Computed values

At the HSE06 level, TlCl in I41/amd shows a calculated Eg (direct) of 3.10 eV and a calculated band gap with SOC of 2.81 eV. Experimentally, TlCl (CsCl structure, Pm-3m) has a smallest direct gap of 3.41 eV (4.2 K, X6+ to X6-). Experimentally, TlCl (Pm-3m) has a band gap of 3.22 eV (indirect).
According to r2SCAN, tetragonal AlZnPt2 in I4/mmm has a ρ of 14.11 g/cm³, a ΔE vs. competing phases of 27 meV per atom, an E_coh of 4.94 eV/atom and a D(EF) of 0.20 per eV per atom.
According to r2SCAN, the orthorhombic Ag4Pd5Y (151) surface in Cmmm has a WF of 4.32 eV.
At the r2SCAN level, tetragonal GaZnIr2NiGe2 in P4/nmm shows a ρ of 11.93 g/cm³, a ΔE vs. competing phases of 151 meV per atom, an E_coh of 4.64 eV/atom and a D(EF) of 0.51 per eV per atom.
According to r2SCAN+rVV10, orthorhombic Sn2Hf in Fddd has a magnetic moment of 0.00 μB/atom.
According to HSE06, tetragonal GaPbSbO4 in P42/m has a calculated Eg (direct) of 3.05 eV.
At the an optimally tuned hybrid (PBE-based) level, BaLuCuS3 in Cmcm shows a short-range HFX fraction αSR (tuned) of 32.1 % and a WF spread Ω for the orbital used to tune the hybrid of 2.41 Å².
At the r2SCAN level, rhombohedral PdSe in R-3m shows a ρ of 7.75 g/cm³, a ΔE vs. competing phases of 151 meV per atom, an E_coh of 3.55 eV/atom and a D(EF) of 0.54 per eV per atom. Experimentally, PdSe (P42/m) has a density of 7.8 g/cm³.